Compound	Symmetry	System	Method	Remark	Result
monoclinic In2GaAlS5O	Cm, monoclinic	-3.6% uniaxial strain along [010], other dimensions held	DFT-PBEsol	-	me* 0.19 m_0
rhombohedral InBN2	R3m, rhombohedral	-	DFT-PBE	without LO-TO splitting	maximum zone-center phonon frequency (no LO-TO splitting) 1137 1/cm